DFT results

Crystal	System	Functional	Remark	Thermochemical reaction threshold ΔE(0 K) [eV]
capture of a free electron by vapor-phase Se(NCO)2 with dissociation to Se(NCO)⁻ + NCO	-	CCSD(T)//ωB97X-D3(BJ)	not checked against measurements	-0.12
gas-phase dissociative ionization e⁻ + InH3(OMe2) → InH3 + Me2O⁺ + 2 e⁻	-	B2GP-PLYP-D3(BJ)//ωB97X-D3(BJ)	not checked against measurements	10.43
gas-phase dissociative ionization e⁻ + AlMe(OH)2 → AlMe(OH)⁺ + OH + 2 e⁻	-	CCSD(T)//ωB97X-D3(BJ)	not checked against measurements	12.19
polar dissociation of an isolated W(CF3)F5 molecule to WF5⁻ and CF3⁺ by electron impact	-	r²SCAN-D4//ωB97X-D3(BJ)	not checked against measurements	8.97
gas-phase dissociative electron attachment e⁻ + InMe(OtBu) → In(OtBu)⁻ + CH3	-	B2GP-PLYP-D3(BJ)//ωB97X-D3(BJ)	not checked against measurements	0.44
reaction NH2(g) + e⁻ → NH⁺(g) + H(g) + 2e⁻	-	CCSD(T)//ωB97X-D3(BJ)	not checked against measurements; a ground state's spin is unsure; spin-contaminated	17.42
gas-phase dissociative electron attachment e⁻ + BCl3(NCMe) → BCl2(NCMe)⁻ + Cl	NCMe: acetonitrile	r²SCAN-D4//ωB97X-D3(BJ)	not checked against measurements	2.02
gas-phase dissociative electron attachment e⁻ + SiH2(SMe) → SiH2 + SMe⁻	-	ωB97M-V//ωB97X-D3(BJ)	not checked against measurements	0.81
gas-phase ion-pair formation e⁻ + SeHMe → SeH⁻ + CH3⁺ + e⁻	-	CCSD(T)//ωB97X-D3(BJ)	not checked against measurements	10.31
gas-phase dissociative ionization e⁻ + CH2tBu → Me2C=CH2 + CH3⁺ + 2 e⁻	parent molecule: neopentyl radical	ωB97M-V//ωB97X-D3(BJ)	not checked against measurements	10.57
gas-phase dissociative ionization e⁻ + cyclohexene → C6H9⁺ (SMILES [CH]1C=CCCC1) + H + 2 e⁻	-	B2GP-PLYP-D3(BJ)//ωB97X-D3(BJ)	this method's mean absolute error is over its lab check's limit	10.36
the gas-phase dissociative ionization e⁻ + RuF2(CO)2 → RuF2(CO)⁺ + CO + 2 e⁻	-	CCSD(T)//ωB97X-D3(BJ)	not checked against measurements; a ground state's spin is unsure	10.68